Simulation summary

Task: estimate the PBE0-D3(BJ)//ωB97X-D3(BJ) result for dissociative ionization of gas-phase InHBr by electron impact to give InH⁺ + Br + 2e⁻ (remark: not checked against measurements).
Answer: E$_{th}$ (thermochemical, 0 K) 10.23 eV

Q: What does r2SCAN-D4//ωB97X-D3(BJ) give for the gas-phase dissociative electron attachment e⁻ + PhCHO → Ph + HCO⁻ (parent molecule: benzaldehyde) (remark: not checked against measurements)?
A: The E$_{th}$ (thermochemical, 0 K) is 3.77 eV.

Task: estimate the B2GP-PLYP-D3(BJ)//ωB97X-D3(BJ) result for the dissociative attachment of a free electron to VOCl$_2$ (gas phase, products VCl$_2$⁻ and O) (remark: not checked against measurements).
Answer: E$_{th}$ (thermochemical, 0 K) 4.62 eV

Q: What does CCSD(T)//ωB97X-D3(BJ) give for the gas-phase dissociative ionization e⁻ + AlClBr2 → AlClBr + Br⁺ + 2 e⁻ (remark: not checked against measurements)?
A: The E$_{th}$ (thermochemical, 0 K) is 15.90 eV.

Task: estimate the B2GP-PLYP-D3(BJ)//ωB97X-D3(BJ) result for dissociative electron ionisation of isolated Mo(NH$_3$) (products: Mo, NH$_3$⁺, 2 e⁻) (remark: not checked against measurements; a ground state's spin is unsure).
Answer: E$_{th}$ (thermochemical, 0 K) 10.31 eV

Task: estimate the r2SCAN-D4//ωB97X-D3(BJ) result for the gas-phase dissociative ionization e⁻ + GeF(OH)3 → Ge(OH)3⁺ + F + 2 e⁻ (remark: not checked against measurements).
Answer: E$_{th}$ (thermochemical, 0 K) 13.14 eV

Q: What does ωB97M-V//ωB97X-D3(BJ) give for the gas-phase dissociative ionization e⁻ + BCl2(NHtBu) → BCl2 + NHtBu⁺ (rearranged) + 2 e⁻ (remark: not checked against measurements)?
A: The E$_{th}$ (thermochemical, 0 K) is 10.56 eV.

Q: What does r2SCAN-D4//ωB97X-D3(BJ) give for the gas-phase dissociative ionization e⁻ + GeH3(iBu) → GeH2(iBu)⁺ + H + 2 e⁻ (remark: not checked against measurements)?
A: The E$_{th}$ (thermochemical, 0 K) is 10.42 eV.